DFT results

[HSE06] Fe4Nd2Ba2O11 [Cmmm] (remark: 4f moments left out): max abs(m) in Fe atomic spheres = 3.90 μ_B
[HSE06] La5Ti4O15 [P21/c]: max abs(m) in Ti atomic spheres = 0.32 μ_B